r2SCAN meta-GGA gives CaPbCdO2Br2 [Cm] (remark: doubtful) a hole mass (harmonic mean over directions) of 1.675 m_e. r2SCAN meta-GGA predicts that IrInS [Pmn21] has a hole mass (harmonic mean over directions) of 0.566 m_e. r2SCAN meta-GGA gives Ag2LiRhH6 [Fm-3m] a hole mass (harmonic mean over directions) of 1.187 m_e and a highest zone-centre vibration of the computed cell of 2075 cm⁻¹. TM predicts that Y2SH4 [R-3m] has a hole mass (harmonic mean over directions) of 0.141 m_e. AM05 predicts that scheelite LuNbO4 [I41/a] has a hole mass (harmonic mean over directions) of 1.971 m_e. r2SCAN meta-GGA gives Sr2AuN [R-3m] (remark: doubtful: two programs disagree under PBEsol) a hole mass (harmonic mean over directions) of 1.677 m_e. HSE06+D3(BJ) predicts that AlIn2GaTe2SeS [Cm] has a hole mass (harmonic mean over directions) of 0.319 m_e, a shear modulus (Hill average) of 14.06 GPa, a Young's modulus (Hill average) of 36.44 GPa, a highest zone-centre vibration of the computed cell of 387.9 cm⁻¹, an energy of mixing from In3GaTe2SeS and Al3GaTe2SeS in the Cm structure of 6.759 meV/atom and a Poisson's ratio (Hill average) of 0.295. TASK predicts that AgBS2 [I-42d] (remark: doubtful) has a hole mass (harmonic mean over directions) of 0.842 m_e. EV93 predicts that TiSiC2 [P63mc] has a hole mass (harmonic mean over directions) of 0.732 m_e. WC predicts that LiYTe2 [I41/amd] has a hole mass (harmonic mean over directions) of 0.306 m_e, a shear modulus (Hill average) of 25.77 GPa, a Young's modulus (Hill average) of 64.10 GPa, an elastic constant C11 of 117.9 GPa and an elastic constant C12 of 19.83 GPa. HISS predicts that Cu2MnI4 [I-42m] has a hole mass (harmonic mean over directions) of 0.691 m_e and a largest spin moment on one atom of 4.684 μB. DFT (PBEsol) gives Mg2ZnC3N6 [C2/m] a hole mass (harmonic mean over directions) of 0.974 m_e, a shear modulus (Hill average) of 27.54 GPa, a Young's modulus (Hill average) of 76.17 GPa, a highest zone-centre vibration of the computed cell of 2096 cm⁻¹, an energy of mixing from MgCN2 and ZnCN2 in the R-3m structure of 1.317 meV/atom and a Poisson's ratio (Hill average) of 0.383. rMS-RPBEl gives Cs2N3I [P4/mbm] (remark: doubtful) a hole mass (harmonic mean over directions) of 6.118 m_e. r2SCAN meta-GGA predicts that Cd4Zn2Se2TeS3 [P1] has a hole mass (harmonic mean over directions) of 0.346 m_e, a highest zone-centre vibration of the computed cell of 303.8 cm⁻¹ and an energy of mixing from Cd2ZnSeTe2 and Cd2ZnSeS2 in the Cmc21 structure of 11.24 meV/atom. r²SCAN+SOC gives KScCdF6 [P312] (remark: doubtful) a hole mass (harmonic mean over directions) of 6.772 m_e. TASK gives SrY2O4 [Cmcm] (remark: doubtful) a hole mass (harmonic mean over directions) of 1.656 m_e. AM05 gives Sr2ZnO2Cl2 [C2/m] a hole mass (harmonic mean over directions) of 2.041 m_e. DFT (PBEsol) gives ordered ZnSe0.375Te0.625 [P3m1] a hole mass (harmonic mean over directions) of 0.216 m_e, a shear modulus (Hill average) of 24.69 GPa, a Young's modulus (Hill average) of 64.30 GPa, an elastic constant C11 of 88.83 GPa and an elastic constant C12 of 40.06 GPa. MS2 gives Mg2In2I3BrCl2 [Fmmm] a hole mass (harmonic mean over directions) of 0.489 m_e. MGGAC predicts that ordered Mg0.5Hg0.5O [R-3m] has a hole mass (harmonic mean over directions) of 1.344 m_e. DFT-LDA predicts that ordered ZnSe0.6Te0.4 [R3m] has a hole mass (harmonic mean over directions) of 0.164 m_e. DFT-LDA gives In2Ga5N7 [R3m] a hole mass (harmonic mean over directions) of 0.366 m_e. HSE06 hybrid DFT predicts that Mg2SiGePSb3 [P1] has a hole mass (harmonic mean over directions) of 0.216 m_e, a shear modulus (Hill average) of 24.84 GPa, a Young's modulus (Hill average) of 64.34 GPa, a highest zone-centre vibration of the computed cell of 436.7 cm⁻¹, an energy of mixing from Mg2Si2PSb3 and Mg2Ge2PSb3 in the C2 structure of -0.484 meV/atom and a Poisson's ratio (Hill average) of 0.295. r2SCAN meta-GGA gives Al2AsSb [I-42d] a hole mass (harmonic mean over directions) of 0.276 m_e.